gaseous HfF4(C2H4), name: (ethylene)tetrafluorohafnium / ωB97X-D3(BJ) / length of the shortest bond between central Hf and ligand F: 1.903 Å / longest Hf–F distance from the central atom to a ligand: 1.918 Å / distance between the central Hf atom and a coordinating C atom: 2.943 Å / smallest C2H4-Hf-F angle: 75 degrees / largest C2H4-Hf-F angle: 177 degrees / smallest F–Hf–F bond angle: 101 °